DFT results

| formula | symmetry | method | result |
|---|---|---|---|
| SiY | Cmcm, No. 63 | DFT-r2SCAN | elastic stiffness C11 158 GPa; elastic stiffness C12 54.8 GPa; elastic stiffness C13 61.9 GPa; elastic stiffness C22 146 GPa; elastic stiffness C23 46.4 GPa; elastic stiffness C33 177 GPa |
| Au<sub>8</sub>Bi<sub>3</sub>Sr | R3m, No. 160 | DFT-r2SCAN | elastic stiffness C11 130 GPa; elastic stiffness C12 86.5 GPa; elastic stiffness C13 72.2 GPa; elastic stiffness C33 130 GPa; elastic stiffness C44 20.1 GPa; elastic stiffness C14 -0.6 GPa |
| AsBaCaMgSb | Cmc2<sub>1</sub>, No. 36 | r2SCAN+rVV10 | elastic stiffness C11 87.0 GPa; elastic stiffness C12 35.2 GPa; elastic stiffness C13 16.3 GPa; elastic stiffness C22 78.5 GPa; elastic stiffness C23 16.6 GPa; elastic stiffness C33 79.3 GPa |
| Ba<sub>6</sub>Ga<sub>2</sub>O | P2<sub>1</sub>/c, No. 14 | DFT-r2SCAN | elastic stiffness C11 36.9 GPa; elastic stiffness C12 12.2 GPa; elastic stiffness C13 14.0 GPa; elastic stiffness C22 24.6 GPa; elastic stiffness C23 12.1 GPa; elastic stiffness C33 31.2 GPa |
| NZP-type CdO<sub>24</sub>P<sub>6</sub>Zr<sub>4</sub> | - | DFT-r2SCAN | elastic stiffness C11 193 GPa; elastic stiffness C12 93.7 GPa; elastic stiffness C13 74.5 GPa; elastic stiffness C33 128 GPa; elastic stiffness C44 45.9 GPa; elastic stiffness C14 -7.4 GPa |
| H<sub>2</sub>K<sub>2</sub>Mn<sub>3</sub>O<sub>10</sub>V<sub>2</sub> | C2/m, No. 12 | r2SCAN+U | elastic stiffness C46 -3.9 GPa |
| C24H20AlCl4P | I-4 | r2SCAN+rVV10 | elastic stiffness C16 -0.7 GPa |
| As<sub>4</sub>Pd<sub>4</sub>TiZr<sub>2</sub> | Pm, No. 6 | DFT-r2SCAN | elastic stiffness C11 183 GPa; elastic stiffness C12 106 GPa; elastic stiffness C13 89.8 GPa; elastic stiffness C22 196 GPa; elastic stiffness C23 108 GPa; elastic stiffness C33 247 GPa |
| AsS<sub>2</sub>Sc<sub>4</sub>Se | P2/m, No. 10 | DFT-r2SCAN | elastic stiffness C46 24.7 GPa |
| Ca<sub>3</sub>GePt<sub>3</sub> | C2/m, No. 12 | DFT-r2SCAN | elastic stiffness C44 29.6 GPa; elastic stiffness C55 31.9 GPa; elastic stiffness C66 32.4 GPa; elastic stiffness C15 1.2 GPa; elastic stiffness C25 6.3 GPa; elastic stiffness C35 -5.0 GPa |
| CaNi<sub>3</sub>Sr | P3m1, No. 156 | r2SCAN+rVV10 | elastic stiffness C11 129 GPa; elastic stiffness C12 45.3 GPa; elastic stiffness C13 9.1 GPa; elastic stiffness C33 56.4 GPa; elastic stiffness C44 6.8 GPa; elastic stiffness C14 -0.8 GPa |
| EuPd2 | Fd-3m | DFT-r2SCAN | elastic stiffness C11 141 GPa; elastic stiffness C12 84.2 GPa; elastic stiffness C44 48.5 GPa |
| Ni<sub>5</sub>RhSc<sub>6</sub> | Cmmm, No. 65 | DFT-r2SCAN | elastic stiffness C44 52.1 GPa; elastic stiffness C55 52.1 GPa; elastic stiffness C66 45.7 GPa |
| Cu<sub>3</sub>Rh<sub>4</sub> | I4/mmm, No. 139 | DFT-r2SCAN | elastic stiffness C11 342 GPa; elastic stiffness C12 137 GPa; elastic stiffness C13 182 GPa; elastic stiffness C33 251 GPa; elastic stiffness C44 130 GPa; elastic stiffness C66 97.3 GPa |
| Yb3Zn11 | Immm | DFT-r2SCAN | elastic stiffness C44 39.3 GPa; elastic stiffness C55 27.9 GPa; elastic stiffness C66 47.6 GPa |
| B<sub>2</sub>CaO<sub>6</sub>Sn | R-3, No. 148 | DFT-r2SCAN | elastic stiffness C15 12.3 GPa |